Calculated properties

unpassivated (110) face of rutile-structured GeO2, ordered monolayer of the thiol C8H18S (R-SH → RS* + H*, R = octyl, H* on a surface anion) / rev-vdW-DF2 (remark: not checked against measurements; sensitive to the slab's thickness; a small difference, which magnifies errors; at one density or more, not every molecule is bonded to the surface; at one density or more, protons moved, so the layer isn't quite the equation's product) / grafting energy per additional molecule between grafting densities of 3.74 and 4.20 nm⁻² (negative = favourable): -0.9 eV
Mo atom inserted into amorphous Al2SiO5, charge +2, mean over cells / DFT-r2SCAN (remark: not checked against measurements; a learned potential made the glass; a lower path may be missing) / barrier for 10 Å migration out of its deepest site: 2.63 eV
amorphous indium zinc oxide with an atomic In:Zn ratio of 1:2, O atom (bonded to 2 In and 2 Zn; 4.00 Å from the defect) at interstitial H (charge -1; as a hydroxyl; nearest metals Zn at 2.3 Å, Zn at 2.5 Å, In at 2.6 Å, In at 2.6 Å and In at 2.8 Å) / DFT-r2SCAN (remark: such values missed their lab check; a learned potential made the glass; it may ionize in a larger cell; metals trap two of the electrons, and in HSE06 such forms are almost never as stable as charge +1; includes a lasting rearrangement of the glass; the sign means little, as η is near 1) / ¹⁷O quadrupole coupling constant (C_Q): -1.97 MHz / electric field gradient asymmetry parameter: 0.92
Ir(111), with a quarter layer of O in fcc hollows (2×2), band of the skeletal bend at C bonded to three C and Ru (the 2nd highest in wavenumber of 4 such; one mode per cell) at the reacting site after the step Ru(EtCp)2 → C14H17Ru* + H* (Ru(EtCp)2 dissociates at a C-H bond of an ethyl's CH3), 1.0 nm² cell / DFT-PBEsol (remark: such values missed their lab check in r2SCAN+rVV10; the product may have lower forms) / wave number (harmonic): 639 cm^-1
polar orthorhombic (Pca21) ZrO2 with La on 6.25% of the cation sites and Mo on 3.12% of the cation sites, stress-free, one quasi-random Zr29La2MoO64 cell, uniform polarization reversal with oxygen crossing the cation planes, through Pbcm / DFT (LDA) (remark: not checked against measurements) / barrier height for polarization switching: 120.4 meV per formula unit / reaction energy of polarization switching, E_final − E_initial, without dopant rearrangement: 3.2 meV per formula unit / ½ΔP on switching, c-axis component: 66.8 μC/cm2
non-crystalline In–Ga–Zn oxide with [In]:[Ga]:[Zn] = 3:2:1, O atom (bonded to 2 Ga and 1 Zn; to 2 Ga and 2 Zn without the defect; 3.66 Å from the defect) at interstitial H (charge -1; as a hydroxyl; nearest metals Ga at 2.4 Å, In at 2.8 Å, Zn at 2.9 Å, Zn at 3.0 Å and Ga at 3.6 Å) / DFT-r2SCAN (remark: not checked against measurements; a learned potential made the glass; it may ionize in a larger cell; metals trap two of the electrons, and in HSE06 such forms are almost never as stable as charge +1; includes a lasting rearrangement of the glass; without the cell's charged background, about 0.2 eV higher per unit of positive charge; with the core hole its sign may differ) / O 1s binding energy shift in the initial-state approximation, relative to the O mean in the pristine film: -0.36 eV / ΔEB(O 1s, initial state) with respect to the same site in the defect-free cell: -0.92 eV
W_Ga near the a-Al2O3/a-InGaZnO4 interface, 0.6 Å into the amorphous InGaZnO4 from interface 2, at a site bonded to 5 O / TASK (remark: one site in one model; shallow levels aren't counted) / stable charge state at the VBM of amorphous InGaZnO4: 3 e / stable charge state at the CBM of amorphous InGaZnO4: 2 e
Si vacancy with added 3 H near the interface of SiO2 on the polar faces of 4H-SiC, 0.7 Å into the 4H-SiC from interface 1, the Si face, (0001), of 4H-SiC against SiO2 / DFT-r2SCAN (remark: one site in one model; the same calculation in HSE06 missed its lab check) / E(0/-1) − EV in terms of the 4H-SiC valence band edge: 1.26 eV